DFT results

LuAP (space group P6_3/mmc, #194), -1.5% biaxial strain in the (10-10) plane by r2SCAN → strain energy 5.582 meV/atom, mean in-plane stress (negative in compression) -4.967 GPa
silicon carbide (space group P6_3mc, #186), +0.5% biaxial strain in the (0001) plane by PET-OMat-S (machine-learned potential) → strain energy 0.928 meV/atom, mean in-plane stress (negative in compression) 2.803 GPa
SnBi4Te7 (space group P-3m1), +3.6% biaxial strain in the (0001) plane, other dimensions held by GFN1-xTB (tight binding) → strain energy 26.92 meV/atom, mean in-plane stress (negative in compression) 3.476 GPa
CoPt2NiSi4 (space group Pm), -2% biaxial strain in the (010) plane by PBEsol → strain energy 6.866 meV/atom, mean in-plane stress (negative in compression) -4.441 GPa